Within r2SCAN, VMo2SiC (Cmcm) is found to have a theoretical band gap of 0.00 eV.

RbBaAs (P63/mmc) was studied in r²SCAN+rVV10, where its volume per atom equals 34.0 Å³/atom.